At the r2SCAN-D4//PBE0-D3(BJ) level, the gas-phase reaction SO2Cl2 → SOCl2 + O (remark: not checked against measurements) shows a BDE at 298 K of 400.8 kJ mol⁻¹.

According to CCSD(T)//PBE0-D3(BJ), the gas-phase reaction IrCp(CO)(PH3) → IrCp(CO) + PH3 (remark: not checked against measurements; a ground state's spin is unsure) has a BDE at 298 K of 251.0 kJ mol⁻¹.